Task: estimate the derived from the RPA on a second structure type (on r²SCAN's orbitals) result for tetragonal As1 K1 Sr1 (P4/nmm) (type: half-Heusler).
Answer: absolute RPA energy difference from the half-Heusler form 25 meV per atom

Q: What does derived from the RPA on a second structure type (on r²SCAN's orbitals) give for MgCuAs (P4/nmm) (type: half-Heusler)?
A: The absolute RPA energy difference from the half-Heusler form is 44 meV per atom.